{"compound": "monoclinic HfO2", "space_group": "P21/c", "system": "Hg on Hf's site, net spin 1 μB at charge -1 and 0 μB at charge -2", "method": "HISS", "remark": "such values missed their lab check", "emission width at 0 K (electron capture at charge -1) [eV]": 0.50}
{"compound": "Si", "system": "Sc at an interstitial site (Sc_i), N↑ − N↓ equivalent to 2 μB at q = +1 and 3 μB at q = 0", "method": "HISS", "remark": "the spin is unsure; such values missed their lab check", "emission width at 0 K (electron capture at charge +1) [eV]": 0.09, "emission width at 0 K (hole capture at charge 0) [eV]": 0.10}